{"compound": "In2AlPAs2", "space_group": "Imm2", "method": "MACE-MPA-0 (machine-learned potential)", "shear modulus (Hill average) [GPa]": 28.13, "Young's modulus (Hill average) [GPa]": 74.02, "Poisson's ratio (Hill average)": 0.316, "Vickers hardness (empirical estimate) [GPa]": 4.247, "longitudinal speed of sound in a polycrystal [km/s]": 4.754, "transverse speed of sound in a polycrystal [km/s]": 2.467}
{"compound": "GaAlAs2", "space_group": "P3m1", "system": "Zn substituting for Ga (site 2 of 3), 1 in 9", "method": "PBEsol", "lattice constant a [Å]": 3.988, "lattice constant c [Å]": 19.82, "mean distance from the doped site to its 4 nearest neighbours [Å]": 2.440, "change in volume per atom [%]": -0.224}
{"compound": "rhombohedral Al2RuBiO6", "space_group": "R3, #146", "method": "PBEsol", "remark": "doubtful", "density of states within about 0.4 eV of the Fermi level [states/eV per atom]": 0.361, "spin polarisation near the Fermi level [%]": -71.17}
{"compound": "Rh2O3", "space_group": "R-3c", "system": "(0001) surface, 4.7 Å film", "method": "MACE-MPA-0 (machine-learned potential)", "surface energy [J/m2]": 0.77}